First-principles data

PET-MAD-S 1.6+D3(BJ) (machine-learned potential) run on AlGaN2 (space group P3m1), P3m1 order with 12% unlike pairs finished: V/N = 10.8 A^3/atom
SevenNet-l3i5 (machine-learned potential) run on KPbGeO3F (space group P-6m2) finished: V/N = 20.2 A^3/atom